Formula, Symmetry, Case, measured, Theory, Result
Ga4TeSe3, P3m1, under +2.4% of biaxial strain in the (0001) plane, -, PBE+D3(BJ), cell parameter a 3.949 Å; c-axis length 15.64 Å
Au₂Mn, "I4/mmm, #139", -, "a = 3.363 Å (body-centred tetragonal, powder, Debye-Scherrer X-ray diffraction), density 15.33 g/cm³ (body-centred tetragonal, powder, Debye-Scherrer X-ray diffraction)", PBEsol, cell parameter a 3.341 Å; c-axis length 8.597 Å; density 15.54 g cm⁻³; average nearest-neighbour interatomic distance 2.738 Å; minimum nearest-neighbour distance 2.738 Å
SSe₉Sn₅, "P3m1, #156", -, -, PBE+D3(BJ), cell parameter a 3.824 Å; c-axis length 29.93 Å
GeSb₂Se₂Te₂, "F222, #22", -, -, PBE, cell parameter a 8.362 Å; unit-cell edge length b 8.351 Å; c-axis length 12.05 Å; density 5.758 g cm⁻³; average nearest-neighbour interatomic distance 2.927 Å; mean interatomic distance between antimony and its 6 nearest neighbouring atoms 2.961 Å